At the HSE06-D3(BJ)//r2SCAN+rVV10 with a CCSD(T) cluster correction level, the etch step (*Si)Ge(OH)3 + H(g) → *Si• + GeH(OH)3(g) (H• breaking the last Ge-Si back bond, from the Ge side) on (111) surface of silicon with every outermost atom terminated by a single hydrogen atom (in-plane cell area of 1.15 nm²) (remark: this method missed its lab check on barriers; for an etchant aimed at that atom, though a free one may go elsewhere; no saddle was found; semilocal DFT tends to lower or remove radicals' barriers) shows an overall activation barrier including desorption (largest uphill energy difference from any state to a later one) of 0.33 eV.